Calculated properties

According to DD-r2SCANH, rhombohedral AlCsC2O6 [R-3, rhombohedral] has a computed lowest direct bandgap of 8.925 eV.
At the DFT-r2SCAN level, monoclinic MgB2SeS3 [Cm, monoclinic] (+2.25% biaxial strain in the (100) plane, other dimensions held) (remark: without LO-TO splitting) shows an ω_max(Γ) of 754 1/cm.
According to DFT-r2SCAN, tetragonal ordered Hf0.5Ti2.5WZn2 [I4/mmm, tetragonal] (remark: without LO-TO splitting) has an ω_max(Γ) of 276 1/cm.
At the PET-OMat-S+D3(BJ) (machine-learned potential) level, tetragonal AuSr2LiO4 [P4/mmm, tetragonal] shows a wavenumber of the lowest-lying optical phonon at the Brillouin zone centre (negative if imaginary) of 102.7 1/cm, a Tr(κ_L)/3 at room temperature of 5.708 W/m·K, a lattice thermal conductivity perpendicular to the c axis at room temperature of 5.705 W/m·K, a lattice thermal conductivity in the c direction at room temperature of 5.716 W/m·K and an average lattice thermal conductivity of the isotopically pure crystal at room temperature of 5.746 W/m·K.
At the DFT-HSE06 level, ScRhPt2 [P4/mmm] (+2% uniaxial strain along [100]) shows a computed band gap E_g of 0.00 eV.
According to RPA@r2SCAN, cubic SnNiPdTi [F-43m, cubic] has an E_form of -0.54 eV atom⁻¹.
At the optB88-vdW level, monoclinic PtFrClF5 [Cm, monoclinic] (remark: doubtful: it includes the strain energy of another functional's geometry) shows an E_form of -1.72 eV atom⁻¹.
At the r2SCAN+D3(BJ) level, tetragonal Hf2SiPTe2 [P-4m2, tetragonal] shows an E_form of -0.92 eV atom⁻¹.